When monoclinic La₂Pt₂Au₃ in C2/m, monoclinic is calculated with r²SCAN, the perceptual lightness L* is 73, the a* is 0.00, the CIELAB b* is -2 and the C*ab is 2.

When CaLa2Ag2Al7 in R-3m is calculated with r²SCAN, the perceptual lightness L* is 83, the a* is 0.00, the CIELAB b* is 0.00 and the C*ab is 0.00.

When cubic YbNi₄Tl in F4̄3m, cubic is calculated with r²SCAN, the perceptual lightness L* is 80, the a* is 4, the CIELAB b* is 16 and the C*ab is 17.

We ran r²SCAN on orthorhombic Ta₃WRu₂ in Imma, orthorhombic and found that its perceptual lightness L* is 81, its a* is 0.00, its CIELAB b* is 0.00 and its C*ab is 1.

When hexagonal La₃PtCu₂In₃ in P6̄2m, hexagonal is calculated with r²SCAN, the perceptual lightness L* is 79, the a* is -1, the CIELAB b* is -1 and the C*ab is 1.

We ran r²SCAN on monoclinic La₄Ni₂Ag₃ in P2/m, monoclinic and found that its perceptual lightness L* is 78, its a* is -2, its CIELAB b* is 8 and its C*ab is 8.

When tetragonal TaMnRuAl in P4mm, tetragonal is calculated with r²SCAN, the perceptual lightness L* is 77, the a* is 1, the CIELAB b* is 3 and the C*ab is 3.

When orthorhombic MgAu₄In in Cmmm, orthorhombic is calculated with r²SCAN, the perceptual lightness L* is 88, the a* is 5, the CIELAB b* is 8 and the C*ab is 9.

We ran r2SCAN+rVV10 on monoclinic TaNi₂Te₃ in P2₁/m, monoclinic and found that its perceptual lightness L* is 71, its a* is 2, its CIELAB b* is -2 and its C*ab is 3.

We ran r²SCAN on tetragonal YPd₇Ga₂ in I4/mmm, tetragonal and found that its perceptual lightness L* is 81, its a* is -2, its CIELAB b* is 6 and its C*ab is 6.

We ran r²SCAN on orthorhombic Sc₂RuPdGa₄ in Amm2, orthorhombic and found that its perceptual lightness L* is 75, its a* is 4, its CIELAB b* is -3 and its C*ab is 5.

We ran r²SCAN on hexagonal ScNi₆Si₆ in P6/mmm, hexagonal and found that its perceptual lightness L* is 75, its a* is 3, its CIELAB b* is 5 and its C*ab is 6.

When orthorhombic NbNi₂Ir in Cmcm, orthorhombic is calculated with r²SCAN, the perceptual lightness L* is 83, the a* is 1, the CIELAB b* is -1 and the C*ab is 2.

We ran r²SCAN on tetragonal CaNiCuSi₂ in I4̄m2, tetragonal and found that its perceptual lightness L* is 68, its a* is 8, its CIELAB b* is 1 and its C*ab is 8.

We ran r²SCAN on SrNi4P2 in Cmmm and found that its perceptual lightness L* is 77, its a* is -2, its CIELAB b* is 4 and its C*ab is 5.

When Ni4BP in P4/mmm is calculated with r²SCAN, the perceptual lightness L* is 78, the a* is 5, the CIELAB b* is 4 and the C*ab is 6.

We ran r²SCAN on Mg2Sn3 in Imma and found that its perceptual lightness L* is 94, its a* is -6, its CIELAB b* is 23 and its C*ab is 24.

We ran r²SCAN on orthorhombic Sr₃Zn₂Sn₃ in Cmcm, orthorhombic and found that its perceptual lightness L* is 78, its a* is 1, its CIELAB b* is -5 and its C*ab is 6.

When trigonal Ca₂Rh₁₂Si₇ in P3̄, trigonal is calculated with r²SCAN, the perceptual lightness L* is 79, the a* is 0.00, the CIELAB b* is 4 and the C*ab is 4.

We ran r²SCAN on Ni3SiP in Pmc21 and found that its perceptual lightness L* is 80, its a* is -1, its CIELAB b* is 5 and its C*ab is 5.

We ran r²SCAN on SrCaZn2 in Amm2 and found that its perceptual lightness L* is 85, its a* is 0.00, its CIELAB b* is 7 and its C*ab is 7.

We ran r²SCAN on CaAuSi in P63/mmc and found that its perceptual lightness L* is 76, its a* is 6, its CIELAB b* is -6 and its C*ab is 8.

We ran r²SCAN on orthorhombic BaAu₂Ga₅ in Immm, orthorhombic and found that its perceptual lightness L* is 84, its a* is 0.00, its CIELAB b* is -1 and its C*ab is 1.

We ran r²SCAN on tetragonal Rh₂GaAl in P4/mmm, tetragonal and found that its perceptual lightness L* is 71, its a* is 3, its CIELAB b* is -2 and its C*ab is 4.